Computed values

| compound | system | functional | remark | result |
|---|---|---|---|---|
| O vacancy decorated with SH near the interface of amorphous SiO2 on amorphous InGaZnO4 | 1.3 Å deep in a-InGaZnO4, measured from interface 1 | r²SCAN | one site in one model; a lower structure may be missing; the passivant doesn't stay bonded at the defect; includes a wider rearrangement of the stack; an unsure charge correction; not checked against measurements | binding energy of SH relative to the isolated radical (Fermi energy at the a-InGaZnO4 valence-band maximum, positive if favourable) 5.00 eV; SH binding energy E_b (vs. free radical, positive = bound, E_F at a-InGaZnO4 midgap) 2.74 eV |
| a Si dangling bond (backed by three Si) with added SH near the interface of nitrided SiO2 on Si(001) | 1.4 Å into the Si from interface 1 | HISS | one site in one model; the site was built around H, so may be tight; a lower structure may be missing; its depth differs with its charge; not checked against measurements | binding energy of SH at the defect relative to a free SH radical (positive if bound), same charge 0 before and after 2.94 eV; binding energy of SH (positive for bound) referenced to the free SH radical, E_F at the valence-band maximum of Si 2.91 eV; E_bind (gas-phase SH radical reference, >0 = bound), E_F at midgap of Si 2.94 eV; ΔE_b (positive if bound) vs. free •SH, E_F = E_c of Si 2.70 eV |
| Si dangling bond (backed by three C) with added SH near the interface of nitrided SiO2 on the polar faces of 4H-SiC | 0.7 Å into the 4H-SiC from interface 1 (4H-SiC Si face (0001), SiO2 nitrided) | HSE | one site in one model; the site was built around H, so may be tight; a lower structure may be missing; its depth differs with its charge; not checked against measurements | binding energy of SH at the defect relative to a free SH radical (positive if bound), same charge 0 before and after 3.14 eV; binding energy (positive if bound) relative to a free SH radical (Fermi level at the VBM of 4H-SiC) 1.60 eV; binding energy (positive if bound) relative to a free SH radical (Fermi level at mid-gap of 4H-SiC) 3.14 eV; binding energy (positive if bound) relative to a free SH radical (Fermi level at the CBM of 4H-SiC) 2.84 eV |